tetragonal Rb2O8IBr [I-4m2, No. 119], at a pressure of 10 GPa by HSE06+BSE → exciton binding energy (lowest direct state) 2.311 eV, excitation energy of the lowest-lying bright excitonic state 3.589 eV
CH3Br [P21/c] by HSE06+BSE → exciton binding energy (lowest direct state) 2.044 eV, n(589 nm) with excitonic effects 1.785
nitronium nitrate (N2O5) [P63/mmc, No. 194] by G0W0+BSE (remark: doubtful: the reference from which the result counts may be unsound) → exciton binding energy (lowest direct state) 1.780 eV
monoclinic benzene (C6H6) [P21/c], at 1.5 GPa by HSE06+BSE → exciton binding energy (lowest direct state) 1.804 eV, n(589 nm) with excitonic effects 1.968
Rb3SbF6 [R3], -2% biaxial strain in the (0001) plane by HSE06+BSE → exciton binding energy (lowest direct state) 1.844 eV, excitation energy of the lowest-lying bright excitonic state 3.775 eV, n(589 nm) with excitonic effects 1.658
tetragonal Ac2HfN2Se2 [I4/mmm, No. 139] by HSE06+BSE → exciton binding energy (lowest direct state) 0.223 eV, excitation energy of the lowest-lying bright excitonic state 1.825 eV
Ruddlesden-Popper Ba2ZrO4 [I4/mmm, No. 139], uniaxially strained by +2% along [001] by HSE06+BSE (remark: doubtful: the reference from which the result counts may be unsound) → exciton binding energy (lowest direct state) 0.472 eV
monoclinic CaOF [C2/m, No. 12], ε_biax = +3.6% in the (001) plane, all other strains zero by HSE06+BSE → exciton binding energy (lowest direct state) 3.430 eV
tetragonal zircon BiVO4 [I41/amd, No. 141] by HSE06+BSE → exciton binding energy (lowest direct state) 0.485 eV, excitation energy of the lowest-lying bright excitonic state 3.376 eV, n(589 nm) with excitonic effects 2.446; vs measured: BiVO4 (phase not stated): refractive index 2.45 (single crystal, at 670 nm, mean refractive index)
triclinic C4H9NO2S [P-1, No. 2] by G0W0+BSE → exciton binding energy (lowest direct state) 2.664 eV, excitation energy of the lowest-lying bright excitonic state 6.339 eV, n(589 nm) with excitonic effects 1.661
perovskite TlMnF3, uniaxially strained by +2% along [001] by HSE06+BSE → exciton binding energy (lowest direct state) 0.902 eV, n(589 nm) with excitonic effects 1.783
KNaBeGeCl6 [R3] by HSE06+BSE → exciton binding energy (lowest direct state) 1.775 eV, excitation energy of the lowest-lying bright excitonic state 3.627 eV, n(589 nm) with excitonic effects 1.823